We ran MS2 on In2Ga2AlP4As in Cm (remark: doubtful: it includes the strain energy of another functional's geometry) and found that its E_form is -0.4 eV atom⁻¹. We ran DFT-LDA on a nanosheet of 3R-niobium disulphide (1 layer) (remark: doubtful: it includes the strain energy of another functional's geometry) and found that its E_form is -1.2 eV atom⁻¹. We ran DFT (PBE) on InGa2Al2Sb2As3 in Cm and found that its E_form is -0.3 eV atom⁻¹. We ran PBE+D3(BJ) on β-lead monoxide in Pbcm and found that its E_form is -1.1 eV atom⁻¹. In the lab, it shows a formation enthalpy of -51.77 kcal/mol (massicot (yellow)).